Calculated properties

Task: estimate the r2SCAN result for carbon substituting for silicon with added fluorine close to the interface of SiO2 with the (0001) and (000-1) faces of 4H-SiC (3.2 Å from the SiO2/4H-SiC(0001) Si-face interface (interface 1), on the 4H-SiC side) (remark: one site in one model; includes a wider rearrangement of the stack; its depth differs with its charge; the same calculation in HSE06 missed its lab check).
Answer: E(+3/+1) − EV in terms of the 4H-SiC valence band edge 0.16 eV

Q: What does TASK give for a V_O–2H cluster near the Al2O3/4H-SiC(0001) heterointerface (0.8 Å into a-Al2O3 from interface 1 (a-Al2O3 on Si-face (0001) 4H-SiC)) (remark: one site in one model; one charge is only metastable; the passivant doesn't stay bonded at the defect; the same calculation in HSE06 missed its lab check)?
A: The E(+4/+2) − EV in terms of the 4H-SiC valence band edge is -0.67 eV and the E(+3/+2) − EV in terms of the 4H-SiC valence band edge is -1.73 eV.